formula	symmetry	theory	remark	result
Cu2MnS3SiTe	Cm	HISS	not the ground state	magnetic moment per atom 0.62 Bohr magnetons per atom
CsGaS2-mC16	C2/c	LDA	doubtful: it includes the strain energy of another functional's geometry	formation energy from the elements -1.14 eV atom⁻¹
KO2PdRb	C2/m	r2SCAN+D3(BJ)	doubtful: it includes the strain energy of another functional's geometry	formation energy from the elements -1.20 eV atom⁻¹
PdSbSr	P-6m2	LDA+SOC	-	N(E) within ~0.2 eV of EF 0.533 states/eV per atom; mean Fermi velocity ⟨vF⟩ 5.569 10⁵ m/s
AgCLa2	R-3m	HSE06	-	formation energy from the elements -0.13 eV atom⁻¹
Al4As7Ga3	R3m	PBEsol	-	harmonic average of the effective mass of holes over crystal directions 0.170 m_e; G_VRH 41.04 GPa; E_Hill 103.2 GPa; elastic constant C11 133.5 GPa; elastic constant C12 43.88 GPa
F6In2Ti	C2/m	r2SCAN+rVV10	-	volume 16.9 Å^3/atom
magnesium metastannate (MgSnO3)	R32	r2SCAN	-	ρ_calc 5.641 g cm⁻³; mean nearest-neighbour distance 2.040 Å; unit-cell parameter a 5.241 Å; cell parameter along the c axis 14.18 Å; average distance from the Sn site to its 6 nearest neighbors 2.082 Å